{"compound": "Mg₂Pd₃Sn₂", "space_group": "R3m, rhombohedral", "system": "neutral Mg antisite on the Pd site (site 1 of 3), 28-atom cell", "method": "LDA", "DOS near EF (about ±0.4 eV) [states/eV per atom]": 0.384}
{"compound": "AuAg4", "space_group": "R-3m", "method": "PET-OMAD-S (machine-learned potential)", "bulk elastic modulus [GPa]": 123}
{"compound": "LiBaBi(1 0 0) slab", "space_group": "P4/nmm, tetragonal", "system": "10.0 Å film", "method": "HSE06", "calculated lowest direct band-gap energy E_dir [eV]": 1.028}
{"compound": "CsAlH₂(1 0 0) slab", "space_group": "Cmcm, orthorhombic", "system": "8.9 Å film", "method": "N12-SX", "CBM depth below vacuum [eV]": 1.90}
{"compound": "Sc₅AsSe₅(1 0 0) slab", "space_group": "C2/m, monoclinic", "system": "11.4 Å film", "method": "N12", "workfunction [eV]": 3.49}
{"compound": "LaIrGe₂Si", "space_group": "I4mm, tetragonal", "system": "neutral Ir antisite on the La site, 25-atom cell", "method": "MVS", "DOS near EF (about ±0.4 eV) [states/eV per atom]": 0.289}
{"compound": "CsCl-type RuSi", "space_group": "Pm-3m", "system": "Na substituting for Si, 1 in 16", "method": "HSE06", "remark": "doubtful", "DOS near EF (about ±0.4 eV) [states/eV per atom]": 0.155}
{"compound": "Ag₂InSnTe₄", "space_group": "I4̄2m, tetragonal", "method": "SOGGA", "DOS near EF (about ±0.4 eV) [states/eV per atom]": 0.275}
{"compound": "YBiO3", "space_group": "R-3", "system": "(0001) surface, 9.8 Å film", "method": "WC", "surface energy γ [J m⁻²]": 0.95}
{"compound": "LaCu₄In", "space_group": "F4̄3m, cubic", "system": "neutral vacant Cu site, 24-atom cell", "method": "r²SCAN+SOC", "calculated gap between the highest occupied and lowest unoccupied levels [eV]": 0.000}
{"compound": "Ca₂MgCo₂", "space_group": "C2/m, monoclinic", "method": "HISS", "remark": "doubtful", "V/N [A^3/atom]": 24.9}
{"compound": "Mg₂Rh₃In", "space_group": "P4/mmm, tetragonal", "system": "substitutional Al impurity at the In site, 1 in 4", "method": "r2SCAN", "substitution energy [eV]": -1.08}
{"compound": "Ga7P2As4Sb", "space_group": "R3m", "system": "Pb substituting for Ga (site 3 of 7), 1 in 21", "method": "r2SCAN", "calculated gap between the highest occupied and lowest unoccupied levels [eV]": 0.000}
{"compound": "HfV₃Co₄Si₄", "space_group": "Pm, monoclinic", "method": "r2SCAN", "DOS near EF (about ±0.4 eV) [states/eV per atom]": 0.679, "formation energy referenced to the Pnma phases of HfCoSi and VCoSi [meV per atom]": 18.36}
{"compound": "Fe2TlSe2", "space_group": "I4/mmm", "system": "(100) surface, 7.2 Å film", "method": "HSE06", "calculated band gap Eg [eV]": 0.00}
{"compound": "VGeO₄(1 1 0) slab", "space_group": "I4₁md, tetragonal", "system": "6.6 Å film", "method": "LDA+U", "remark": "doubtful: it includes the strain energy of another functional's geometry", "surface energy γ [J m⁻²]": 1.59}